Calculated properties

- surface step Al(CH3)ClF* → AlClF* + CH3* on Al-terminated ZrAl3(110) with the D0₂₃ structure: rev-vdW-DF2 stretched Al-C bond length in the TS geometry (bond breaking) 2.47 angstrom, ν‡ (magnitude of the imaginary frequency, fixed slab) 66 cm⁻¹, net Bader charge of the adsorbate at the transition state -1.30 e, change in forward activation energy on including zero-point energy -0.01 eV
- reaction Al(Cp)* → Al* + (Cp)* on Al-terminated NiAl(100): rev-vdW-DF2 (remark: the barrier may be far too high, as the path may not begin at the reactant's lowest pose) stretched Al-C bond length in the TS geometry (bond breaking) 2.66 angstrom, ν‡ (magnitude of the imaginary frequency, fixed slab) 27 cm⁻¹, net Bader charge of the adsorbate at the transition state -2.07 e, change in forward activation energy on including zero-point energy 0.00 eV